Simulation summary

## rhombohedral InScAl$_{3}$N$_{5}$ in R3m
r²SCAN results
electron band mass: 0.33 m_e

## trigonal MgP$_{2}$O$_{6}$ in P$\bar{3}$1m
GGA-PBEsol results
electron band mass: 0.45 m_e

## rhombohedral CdZn$_{3}$SeTe$_{3}$ in R3m
r2SCAN+D4 results
electron band mass: 0.12 m_e

## cubic BaPdTe in F$\bar{4}$3m
r²SCAN results
electron band mass: 0.13 m_e

## trigonal Pb$_{2}$SnS$_{2}$Te in P$\bar{3}$m1
r²SCAN results
remark: doubtful
electron band mass: 0.14 m_e

## monoclinic InAlSSe in Pm
r2SCAN+rVV10 results
remark: doubtful
electron band mass: 0.57 m_e

## rhombohedral GaAl$_{6}$As$_{7}$ in R3m
HSE results
electron band mass: 0.32 m_e

## HfTi2O6 in Cm
MVS results
remark: doubtful
electron band mass: 1.95 m_e

## monoclinic BiSeI in C2/m
MS-PBEl results
electron band mass: 0.22 m_e

## CaIn4O8Sr in #216
BLYP results
electron band mass: 0.31 m_e

## CuAl2PSe2 in I-4m2
HSE results
remark: doubtful
electron band mass: 0.31 m_e

## In3Al4P6As in R3m
HLE16 results
electron band mass: 0.18 m_e

## K3VSe4 in I-43m
r2SCAN+SOC results
electron band mass: 1.14 m_e

## CrGeF6 in R-3
r²SCAN results
electron band mass: 2.10 m_e

## monoclinic Pb$_{2}$Se$_{3}$S in Pm
GGA-PBEsol results
electron band mass: 0.49 m_e

## cubic Cs$_{2}$CdGeCl$_{6}$ in Fm$\bar{3}$m
HSE12 results
electron band mass: 0.32 m_e

## Cu4K3O4Rb in #44
HSE12s results
remark: doubtful
electron band mass: 1.14 m_e

## monoclinic In$_{2}$AlGaS$_{2}$Se$_{2}$ in Pm
r2SCAN+D3(BJ) results
electron band mass: 0.20 m_e

## monoclinic AgCdInSe$_{3}$ in Cm
AK13 results
electron band mass: 0.18 m_e

## orthorhombic CuAsS$_{2}$ in Pnma
r²SCAN results
electron band mass: 0.42 m_e

## trigonal LaAgCdSb$_{2}$ in P3m1
TASK results
electron band mass: 0.38 m_e

## monoclinic Cs$_{2}$Hg$_{2}$Br$_{2}$I$_{3}$Cl in Pm
PBEsol+D3 results
electron band mass: 0.45 m_e

## trigonal Ge$_{2}$SnS$_{2}$Se$_{4}$ in P3m1
TASK results
electron band mass: 0.42 m_e

## Ac2SeSBr2 in P-4m2
r2SCAN+D3(BJ) results
electron band mass: 0.57 m_e